[HISS] W3CrTa4N4 in #107, biaxially strained by -1.5% in the (001) plane: theoretical band gap Eg = 0.00 eV
[revPBE0] Ag2BaSiO3Se in #35, biaxially strained by -1% in the (100) plane: theoretical band gap Eg = 2.23 eV
[MS-B86bl] TiVPtS6 in Cm (remark: doubtful: it includes the strain energy of another functional's geometry): E_f = -0.73 eV atom⁻¹
[DFT (r2SCAN)] BaAuBiS3 in P21/m: E_f = -0.99 eV atom⁻¹
[rev-vdW-DF2] Pt4NbS4Se6 in #156: atomic volume = 20.3 A^3/atom
[MS-B86bl] Ga6P2AsSb3 in #156, biaxially strained by +1% in the (0001) plane: theoretical band gap Eg = 0.00 eV
[hybrid DFT (HSE06)] BiScMg2O6 in #146: E_f = -2.37 eV atom⁻¹
[DFT (PBEsol)] HfVCN in #160, uniaxially strained by -1.5% along [1-100]: theoretical band gap Eg = 0.00 eV
[DFT (PBEsol)] Mg3CdHf4Au6 in Pm: E_f = -0.39 eV atom⁻¹
[DFT (r2SCAN)] NaC9H7O7 in #2, uniaxial strain ∥ [001]: -1.5%, transverse dimensions constant: static εr = 4.4
[hybrid DFT (HSE06)] Co4SrBaO8 in #147, uniaxially strained by -1.5% along [0001]: highest spin moment of any atom = 3.062 μB
[rev-vdW-DF2] Mo3S5Te in #156: atomic volume = 18.7 A^3/atom
[hybrid DFT (HSE06)] YGeTaO6 in #149 (remark: doubtful: it includes the strain energy of another functional's geometry): E_f = -2.83 eV atom⁻¹
[vdW-DF-C09] α-triphosphorus pentanitride in #15 (remark: doubtful: it includes the strain energy of another functional's geometry): E_f = -0.39 eV atom⁻¹ [measured: P3N5 (phase not stated): formation enthalpy = -71.4 kcal/mol (298 K)]
[rVV10] C14H14Cl2HgN2O in #2 (remark: doubtful: the cell isn't fully relaxed): directional harmonic mean hole mass ⟨1/mh*⟩⁻¹ = 2.999 m_0
[DFT (r2SCAN)] In2Ga5PSb6 in R3m, +3.6% uniaxial strain along [0001]: unit-cell parameter a = 4.329 Å, c = 77.70 Å, theoretical density = 5.293 g/cm3, nearest-neighbor distance averaged over all atoms = 2.653 Å, minimum distance from In to its nearest neighbors = 2.771 Å, longest In bond length in the first coordination shell = 2.887 Å
[DFT (r2SCAN)] MoNb2O8 in #35, P = 7.5 GPa: electron band mass = 1.44 m_0
[MACE-MPA-0 (machine-learned potential)] Pt6Ru2Cr in #12 (remark: not the ground state): atomic volume = 14.9 A^3/atom
[DFT (PBEsol)] AgCuPd4 in #12: electronic density of states near the Fermi level (within about 0.2 eV) = 1.328 states/eV per atom
[HSEsol] ordered InBr0.5I0.5, nanosheet (remark: doubtful): ionization energy = 6.17 eV
[hybrid DFT (HSE06)] Pb4CdSe5 in #139, biaxially strained by -1% in the (110) plane: theoretical band gap Eg = 0.78 eV
[rSCAN] In2B3N3P2 in #119: theoretical band gap Eg = 0.00 eV
[optPBE-vdW] Cu2NiCo2 in #12, uniaxially strained by +1% along [010]: electronic density of states near the Fermi level (within about 0.2 eV) = 1.053 states/eV per atom, spin polarisation in the vicinity of the Fermi level = -68.49 %, highest spin moment of any atom = 1.524 μB
[PET-MAD-S 1.6 (machine-learned potential)] AuAgK2Rb2As2 in #6: bulk modulus B = 21 GPa